## SnAlAgS4 in P4_122, No. 91
DFT-r2SCAN results
net moment: 0.00 μB per atom

## PbSe3 in P21/m
DFT-HSE06 results
calculated band gap: 0.22 eV

## Cd5Se4S in Imm2
r2SCAN+rVV10 results
binding energy of a hydrogen-like donor: 15.8 meV
orbital radius of a hydrogen-like donor: 47.0 Å
static permittivity that screens a point charge: 9.7

## ScSbTe3 in Pnma, No. 62
r2SCAN+rVV10 results
energy of formation: -0.76 eV per atom

## Ga3CuAs2Te2 in P-4m2, No. 115, point defect N_i
the study of a defect (r2SCAN+rVV10, against HSE06's band edges) results
defect's formation energy in mid-gap, under the growth that favours it: 3.44 eV
interstitial's formation energy in mid-gap, from its element: 2.41 eV

## Cd4HgTe5 in R3m, No. 160, point defect Si_i
r2SCAN+rVV10 results
volume that one added Si atom takes up: 14.5 Å³
change of the cell's net moment with one Si atom added: 0.00 μB

## Sc6MoO12 in R-3
DFT-r2SCAN results
depth of the self-trapped hole's level: 1.98 eV
hole self-trapping energy: 0.68 eV

## GaCuTeSe in I2_12_12_1, No. 24, point defect Fe_Cu
the study of a defect (r2SCAN+rVV10, along one configuration coordinate) results
width of the defect's emission band at half its height, at 300 K: 0.16 eV